First-principles data

r2SCAN predicts that Al₂InP₃ [I4̄m2] ([001] axis strained uniaxially by +1%) has a ΔE vs. the undeformed cell of 0.552 meV per atom and a uniaxial tensile stress (negative in compression) of 0.823 GPa.
optB88-vdW predicts that P₂Se₃ [P3̄m1] (remark: without LO-TO splitting) has a top zone-centre optical mode of 351 1/cm.